Calculated properties

Compound	Symmetry	Method	Remark	Average ε_∞	Orientationally averaged refractive index in the long-wavelength limit
Ag4Zr2Se3S3	No. 8	r2SCAN	doubtful	8.560	2.926
KScSe2	R3m	PBEsol	-	6.714	2.591